We ran DFT-PBEsol on Cu$_{2}$Mg (space group P6/mmm) and found that its C$_{13}$ is 52.76 GPa, its C$_{33}$ is 123.4 GPa, its C$_{44}$ is 31.12 GPa, its intraband plasma frequency ω$_{p}$ (isotropic average) is 8.603 eV, its ħω_p,ab is 8.661 eV and its Drude ħω_p (c-axis component) is 8.486 eV.

We ran DFT-PBEsol on MoRuCo2 (space group P4/mmm) and found that its C$_{13}$ is 206.9 GPa, its C$_{33}$ is 469.6 GPa, its C$_{44}$ is 218.6 GPa, its intraband plasma frequency ω$_{p}$ (isotropic average) is 5.104 eV, its ħω_p,ab is 4.697 eV and its Drude ħω_p (c-axis component) is 5.833 eV.

We ran DFT-PBEsol on ZnMgO$_{2}$ (space group P4/mmm) (+1.2% isotropic strain within the (001) plane) and found that its C$_{13}$ is 120.9 GPa, its C$_{33}$ is 296.8 GPa, its C$_{44}$ is 112.0 GPa, its E$_{strained}$ − E$_{unstrained}$ is 1.926 meV/atom, its half-trace of the in-plane stress tensor (compression negative) is 3.328 GPa and its isotropic Poisson ratio (VRH) is 0.263.

When Ga$_{2}$AgTi (space group P4/mmm) is calculated with DFT-PBEsol, the C$_{13}$ is 93.26 GPa, the C$_{33}$ is 176.9 GPa, the C$_{44}$ is 64.69 GPa, the intraband plasma frequency ω$_{p}$ (isotropic average) is 4.550 eV, the ħω_p,ab is 4.133 eV and the Drude ħω_p (c-axis component) is 5.286 eV.

We ran DFT-PBEsol on AlGaN$_{2}$ (space group R3m) (+0.8% isotropic strain within the (0001) plane) and found that its C$_{13}$ is 79.85 GPa, its C$_{33}$ is 398.0 GPa, its C$_{44}$ is 96.38 GPa, its E$_{strained}$ − E$_{unstrained}$ is 1.849 meV/atom, its half-trace of the in-plane stress tensor (compression negative) is 3.633 GPa and its isotropic Poisson ratio (VRH) is 0.251.

We ran DFT-r2SCAN on ZrNbN (space group P3m1) and found that its C$_{13}$ is 117.4 GPa, its C$_{33}$ is 406.7 GPa, its C$_{44}$ is 94.59 GPa, its intraband plasma frequency ω$_{p}$ (isotropic average) is 3.081 eV, its ħω_p,ab is 2.844 eV and its Drude ħω_p (c-axis component) is 3.506 eV.

When RuNiGe2 (space group P4/mmm) is calculated with DFT-PBEsol, the C$_{13}$ is 156.6 GPa, the C$_{33}$ is 263.3 GPa, the C$_{44}$ is 39.40 GPa, the isotropic Poisson ratio (VRH) is 0.388, the longitudinal wave velocity of the polycrystalline aggregate is 5.125 km s⁻¹ and the S-wave velocity of the polycrystalline material is 2.189 km s⁻¹.

We ran DFT-PBEsol on TiCuAl2 (space group P-6m2) and found that its C$_{13}$ is 75.97 GPa, its C$_{33}$ is 254.5 GPa, its C$_{44}$ is 92.05 GPa, its intraband plasma frequency ω$_{p}$ (isotropic average) is 4.196 eV, its ħω_p,ab is 4.990 eV and its Drude ħω_p (c-axis component) is 1.735 eV.

We ran DFT (LDA) on SnRbAs (space group P6$_{3}$mc) and found that its C$_{13}$ is 18.36 GPa, its C$_{33}$ is 48.15 GPa, its C$_{44}$ is 19.60 GPa, its isotropic Poisson ratio (VRH) is 0.246, its longitudinal wave velocity of the polycrystalline aggregate is 3.381 km s⁻¹ and its S-wave velocity of the polycrystalline material is 1.963 km s⁻¹.

When sederholmite (NiSe) is calculated with DFT-PBEsol, the C$_{13}$ is 100.6 GPa, the C$_{33}$ is 203.4 GPa, the C$_{44}$ is 22.95 GPa, the intraband plasma frequency ω$_{p}$ (isotropic average) is 5.362 eV, the ħω_p,ab is 4.804 eV and the Drude ħω_p (c-axis component) is 6.333 eV.

We ran DFT-PBEsol on HfTiCO (space group P4/mmm) and found that its C$_{13}$ is 84.31 GPa, its C$_{33}$ is 557.8 GPa, its C$_{44}$ is 112.5 GPa, its intraband plasma frequency ω$_{p}$ (isotropic average) is 6.457 eV, its ħω_p,ab is 6.881 eV and its Drude ħω_p (c-axis component) is 5.512 eV.

When δ-WN (space group P-6m2) is calculated with DFT-PBEsol, the C$_{13}$ is 283.9 GPa, the C$_{33}$ is 746.1 GPa, the C$_{44}$ is 127.8 GPa, the isotropic Poisson ratio (VRH) is 0.306, the longitudinal wave velocity of the polycrystalline aggregate is 6.312 km s⁻¹ and the S-wave velocity of the polycrystalline material is 3.335 km s⁻¹.

When W$_{2}$Mo (space group I4/mmm) (using the NbW$_{2}$ cell parameters) is calculated with DFT (LDA), the C$_{13}$ is 168.2 GPa, the C$_{33}$ is 472.9 GPa, the C$_{44}$ is 118.1 GPa, the isotropic Poisson ratio (VRH) is 0.292, the longitudinal wave velocity of the polycrystalline aggregate is 5.251 km s⁻¹ and the S-wave velocity of the polycrystalline material is 2.846 km s⁻¹.

We ran DFT-r2SCAN on Cu$_{2}$RhIr (space group P3m1) and found that its C$_{13}$ is 135.8 GPa, its C$_{33}$ is 361.5 GPa, its C$_{44}$ is 73.82 GPa, its intraband plasma frequency ω$_{p}$ (isotropic average) is 5.949 eV, its ħω_p,ab is 6.211 eV and its Drude ħω_p (c-axis component) is 5.387 eV.

We ran DFT-r2SCAN on CuRuNb$_{2}$ (space group I4/mmm) and found that its C$_{13}$ is 177.7 GPa, its C$_{33}$ is 316.8 GPa, its C$_{44}$ is 100.4 GPa, its intraband plasma frequency ω$_{p}$ (isotropic average) is 5.674 eV, its ħω_p,ab is 5.816 eV and its Drude ħω_p (c-axis component) is 5.379 eV.

When NbTiCN (space group P4/mmm) is calculated with DFT-r2SCAN, the C$_{13}$ is 131.6 GPa, the C$_{33}$ is 656.5 GPa, the C$_{44}$ is 177.3 GPa, the intraband plasma frequency ω$_{p}$ (isotropic average) is 7.474 eV, the ħω_p,ab is 7.423 eV and the Drude ħω_p (c-axis component) is 7.574 eV.

We ran DFT-PBEsol on KYTe2 (space group R-3m) and found that its C$_{13}$ is 18.98 GPa, its C$_{33}$ is 47.62 GPa, its C$_{44}$ is 20.61 GPa, its isotropic Poisson ratio (VRH) is 0.246, its longitudinal wave velocity of the polycrystalline aggregate is 3.441 km s⁻¹ and its S-wave velocity of the polycrystalline material is 1.996 km s⁻¹.

When Al$_{2}$PAs (space group P$\bar{4}$m2) is calculated with DFT-PBEsol, the C$_{13}$ is 59.95 GPa, the C$_{33}$ is 117.6 GPa, the C$_{44}$ is 55.24 GPa, the isotropic Poisson ratio (VRH) is 0.272, the Vickers hardness (empirical model) is 6.453 GPa and the longitudinal wave velocity of the polycrystalline aggregate is 6.666 km s⁻¹.

We ran DFT-PBEsol on CuAu-ordered AlGaAs$_{2}$ (-0.8% uniaxial deformation along [001]) and found that its C$_{13}$ is 53.33 GPa, its C$_{33}$ is 106.8 GPa, its C$_{44}$ is 53.18 GPa, its E$_{strained}$ − E$_{unstrained}$ is 0.342 meV/atom, its applied uniaxial stress (σ > 0 for tension) is -0.590 GPa and its isotropic Poisson ratio (VRH) is 0.258.

We ran DFT-PBEsol on InBPSb (space group R3m) and found that its C$_{13}$ is 36.58 GPa, its C$_{33}$ is 184.7 GPa, its C$_{44}$ is 37.16 GPa, its isotropic Poisson ratio (VRH) is 0.249, its Vickers hardness (empirical model) is 7.020 GPa and its longitudinal wave velocity of the polycrystalline aggregate is 5.082 km s⁻¹.

We ran DFT-PBEsol on ZnBeS$_{2}$ (space group P3m1) (+2% uniaxial deformation along [0001]) and found that its C$_{13}$ is 39.18 GPa, its C$_{33}$ is 182.6 GPa, its C$_{44}$ is 37.77 GPa, its E$_{strained}$ − E$_{unstrained}$ is 3.305 meV/atom, its applied uniaxial stress (σ > 0 for tension) is 3.373 GPa and its isotropic Poisson ratio (VRH) is 0.266.

When NiCuIn (space group I4mm) is calculated with DFT-PBEsol, the C$_{13}$ is 129.8 GPa, the C$_{33}$ is 175.6 GPa, the C$_{44}$ is 69.51 GPa, the intraband plasma frequency ω$_{p}$ (isotropic average) is 6.871 eV, the ħω_p,ab is 6.639 eV and the Drude ħω_p (c-axis component) is 7.313 eV.

We ran DFT-PBEsol on NiRuAl (space group P3m1) and found that its C$_{13}$ is 117.8 GPa, its C$_{33}$ is 440.5 GPa, its C$_{44}$ is 82.17 GPa, its intraband plasma frequency ω$_{p}$ (isotropic average) is 3.413 eV, its ħω_p,ab is 3.332 eV and its Drude ħω_p (c-axis component) is 3.572 eV.

When Hg$_{2}$Pb (space group P6/mmm) is calculated with DFT-PBEsol, the C$_{13}$ is 46.56 GPa, the C$_{33}$ is 53.08 GPa, the C$_{44}$ is 11.14 GPa, the isotropic Poisson ratio (VRH) is 0.444, the longitudinal wave velocity of the polycrystalline aggregate is 2.152 km s⁻¹ and the S-wave velocity of the polycrystalline material is 0.684 km s⁻¹.

We ran DFT-PBEsol on TiMo3 (space group P4/mmm) and found that its C$_{13}$ is 147.4 GPa, its C$_{33}$ is 368.9 GPa, its C$_{44}$ is 76.25 GPa, its intraband plasma frequency ω$_{p}$ (isotropic average) is 7.418 eV, its ħω_p,ab is 7.618 eV and its Drude ħω_p (c-axis component) is 7.000 eV.

We ran DFT-PBEsol on GaYN$_{2}$ (space group P$\bar{4}$m2) and found that its C$_{13}$ is 118.9 GPa, its C$_{33}$ is 171.4 GPa, its C$_{44}$ is 26.46 GPa, its isotropic Poisson ratio (VRH) is 0.390, its longitudinal wave velocity of the polycrystalline aggregate is 5.795 km s⁻¹ and its S-wave velocity of the polycrystalline material is 2.464 km s⁻¹.

When NbTiC$_{2}$ (space group P4/mmm) is calculated with DFT-PBEsol, the C$_{13}$ is 108.8 GPa, the C$_{33}$ is 682.4 GPa, the C$_{44}$ is 191.1 GPa, the isotropic Poisson ratio (VRH) is 0.201, the longitudinal wave velocity of the polycrystalline aggregate is 9.516 km s⁻¹ and the S-wave velocity of the polycrystalline material is 5.819 km s⁻¹.

When ZnSiN$_{2}$ (space group R$\bar{3}$m) (-0.8% isotropic strain within the (0001) plane) is calculated with DFT-PBEsol, the C$_{13}$ is 109.5 GPa, the C$_{33}$ is 522.5 GPa, the C$_{44}$ is 67.41 GPa, the E$_{strained}$ − E$_{unstrained}$ is 2.600 meV/atom, the half-trace of the in-plane stress tensor (compression negative) is -5.289 GPa and the isotropic Poisson ratio (VRH) is 0.286.

When AlCuPt (space group P3m1) is calculated with DFT-PBEsol, the C$_{13}$ is 125.2 GPa, the C$_{33}$ is 311.1 GPa, the C$_{44}$ is 60.82 GPa, the intraband plasma frequency ω$_{p}$ (isotropic average) is 6.982 eV, the ħω_p,ab is 6.593 eV and the Drude ħω_p (c-axis component) is 7.701 eV.

We ran DFT-PBEsol on wurtzite AlN (space group P63mc) (+2% biaxial strain in the (0001) plane) and found that its C$_{13}$ is 100.3 GPa, its C$_{33}$ is 295.9 GPa, its C$_{44}$ is 118.9 GPa, its E$_{strained}$ − E$_{unstrained}$ is 11.14 meV/atom, its half-trace of the in-plane stress tensor (compression negative) is 8.333 GPa and its isotropic Poisson ratio (VRH) is 0.232. In experiments on unstrained AlN (P63mc), the C13 is 98.9 GPa (single crystal, ultrasonic pulse-echo), the C33 is 390 GPa, the C44 is 118 GPa and the Poisson's ratio is 0.24 (ceramic).

We ran DFT (LDA) on In$_{4}$P$_{3}$As (space group I$\bar{4}$2m) and found that its C$_{13}$ is 54.72 GPa, its C$_{33}$ is 97.44 GPa, its C$_{44}$ is 44.10 GPa, its isotropic Poisson ratio (VRH) is 0.294, its Vickers hardness (empirical model) is 4.979 GPa and its longitudinal wave velocity of the polycrystalline aggregate is 4.681 km s⁻¹.

We ran DFT-PBEsol on LiHf$_{2}$ (space group I4/mmm) and found that its C$_{13}$ is 40.62 GPa, its C$_{33}$ is 36.48 GPa, its C$_{44}$ is 44.15 GPa, its intraband plasma frequency ω$_{p}$ (isotropic average) is 3.817 eV, its ħω_p,ab is 3.902 eV and its Drude ħω_p (c-axis component) is 3.641 eV.